Computed values

r²SCAN+rVV10 predicts that trirutile Ta2VO6 (remark: not the ground state) has a net magnetic moment μ of 0.33 μ_B/atom.
LDA gives the (110) face of tetragonal NbRhAu (I4mm) (d_slab = 11.9 Å) a work function of 4.91 eV.